tetragonal ordered Ta₀.₆Nb₀.₄C (space group I4/mmm, tetragonal)
functional: MACE-MPA-0 (machine-learned potential)
G_Hill: 202.3 GPa
E_VRH: 512.5 GPa
elastic stiffness coefficient c11: 625.1 GPa
elastic stiffness coefficient c12: 286.2 GPa
elastic stiffness coefficient c13: 188.3 GPa
elastic stiffness coefficient c33: 716.6 GPa